Calculated properties

According to HSE06 on r2SCAN geometries, a Ga atom (neighbours O at 1.78, 1.84, 1.87 and 1.90 Å; nearest metal In at 2.98 Å; 2.31 Å from the defect) at interstitial H (charge +1; as a hydroxyl; nearest metals Ga at 2.3 Å, Zn at 2.6 Å, Zn at 2.8 Å, Ga at 3.3 Å and In at 3.5 Å) in low-density a-InGaZnO4 (ρ = 5.24 g/cm³) (remark: such values missed their lab check; a learned potential made the glass) has a ⁷¹Ga quadrupole coupling C_Q (eQV_zz/h) of 20.1 MHz and an asymmetry parameter η of the electric field gradient tensor of 0.51.